Calculations on C22H18O2 (P-1) (1 GPa) with CHGNet 0.3.0+D3(BJ) (machine-learned potential) (remark: doubtful: it relaxed to a cell whose proportions differ from the given one's by over 8%; without LO-TO splitting) yield a top zone-centre optical mode of 3148 cm-1.

Calculations on Pb2HgS2I2 (C2/m) with SCAN+rVV10 yield a theoretical energy gap of 2.3 eV.

With PBEsol, we obtain for ordered Hg0.2Zn0.8Se0.8Te0.2 (R3m) an E_f of -0.5 eV per atom.

With PET-OMAD-S+D3(BJ) (machine-learned potential), we obtain for ScSiTe3 (P-31m) an E_f of -0.6 eV per atom.

Calculations on Ru2Ni (C2/m) with r²SCAN yield a mass density of 11.41 g/cm3, a mean distance to the closest neighbouring atom of 2.595 Å, a length of lattice vector a of 8.315 Å, a unit cell dimension b of 3.678 Å, a cell parameter along the c axis of 5.244 Å and a β (conventional cell) of 108.8 degrees.

With HSE06, we obtain for CuBSSe (Cc) a volume per atom of 15 Å³ per atom.

Calculations on ordered Mn3Si1.5Ge0.5 (R3m) (3 GPa) with r²SCAN yield a theoretical energy gap of 0.0 eV.

Calculations on Nb2MoSe8 (C2/m) with PBEsol yield a theoretical energy gap of 0.0 eV.